Calculated properties

1. amorphous In-Ga oxide (In:Ga = 1:2), O atom (bonded to 3 Ga at 1.85 to 1.91 Å), defect-free, quenched sample 4: r²SCAN (remark: such values missed their lab check; a learned potential made the glass) ¹⁷O quadrupole coupling constant (C_Q) 5.39 MHz, η (EFG) 0.53
2. amorphous indium gallium zinc oxide with an atomic ratio of In:Ga:Zn = 1:3:6, O atom (bonded to 1 Ga and 3 Zn; 3.62 Å from the defect) at an O vacancy (charge +2; the missing O was bonded to 1 Ga and 3 Zn; nearest metals Zn at 2.3 Å, Zn at 2.5 Å, Zn at 2.6 Å, Ga at 2.8 Å and Zn at 3.2 Å): HSE06 on r2SCAN geometries (remark: such values missed their lab check; a learned potential made the glass; includes a lasting rearrangement of the glass) ¹⁷O quadrupole coupling constant (C_Q) 1.91 MHz
3. amorphous indium-gallium oxide (1:5 In:Ga), O atom (bonded to 1 In and 2 Ga at 1.79 to 2.02 Å), defect-free quenched configuration #3: HSE06 on r2SCAN geometries (remark: such values missed their lab check; a learned potential made the glass) ¹⁷O quadrupole coupling constant (C_Q) 6.03 MHz
4. amorphous indium gallium zinc oxide with an atomic ratio of In:Ga:Zn = 1:1:2, O atom (bonded to 2 Ga and 1 Zn; 2.83 Å from the defect) at interstitial H (charge +1; as a hydroxyl; nearest metals Zn at 2.4 Å, Zn at 2.6 Å, Ga at 2.6 Å, In at 2.8 Å and Ga at 2.8 Å): HSE06 on r2SCAN geometries (remark: such values missed their lab check; a learned potential made the glass) ¹⁷O quadrupole coupling constant (C_Q) 5.77 MHz
5. amorphous indium-gallium oxide (1:1 In:Ga), O atom (bonded to 1 In and 3 Ga; 2.39 Å from the defect) at an O vacancy with one H 3.0 Å away (charge +1; as H on metal; the missing O was bonded to 2 In and 2 Ga; the metals nearest to the vacant site are In at 2.2 Å, Ga at 2.4 Å, Ga at 2.4 Å, In at 2.8 Å and Ga at 3.4 Å): r²SCAN (remark: such values missed their lab check; a learned potential made the glass; the sign means little, as η is near 1) ¹⁷O quadrupole coupling constant (C_Q) 4.60 MHz, η (EFG) 0.96
6. amorphous In-Ga-Zn oxide (In:Ga:Zn = 3:2:1), O atom (bonded to 2 In, 1 Ga and 1 Zn; 3.28 Å from the defect) at an O vacancy holding two H (charge 0; as two H on metals; the missing O was bonded to 2 In and 1 Ga; nearest metals Ga at 2.0 Å, In at 2.0 Å, In at 2.2 Å, Ga at 3.2 Å and Ga at 3.4 Å): LAK on r2SCAN geometries (remark: such values missed their lab check; a learned potential made the glass) ¹⁷O quadrupole coupling constant (C_Q) -2.64 MHz
7. amorphous indium gallium zinc oxide with an atomic ratio of In:Ga:Zn = 2:3:1, O atom (bonded to 3 Ga; 2.76 Å from the defect) at an O vacancy holding two H (charge +2; as one H on metal and a hydroxyl; the missing O was bonded to 1 In, 2 Ga and 1 Zn; nearest metals Ga at 1.8 Å, Ga at 2.3 Å, In at 2.4 Å, Zn at 2.8 Å and Ga at 3.4 Å): HSE06 on r2SCAN geometries (remark: such values missed their lab check; a learned potential made the glass) ¹⁷O quadrupole coupling constant (C_Q) 5.08 MHz
8. amorphous gallium-zinc oxide (1:2 Ga:Zn), O atom (bonded to 2 Ga and 1 Zn; 1.77 Å from the defect) at interstitial H (charge -1; as a hydroxyl; nearest metals Zn at 2.4 Å, Ga at 2.6 Å, Zn at 2.6 Å, Ga at 2.6 Å and Zn at 3.0 Å): HSE06 on r2SCAN geometries (remark: such values missed their lab check; a learned potential made the glass; metals trap two of the electrons, and in HSE06 such forms are almost never as stable as charge +1) ¹⁷O quadrupole coupling constant (C_Q) 4.36 MHz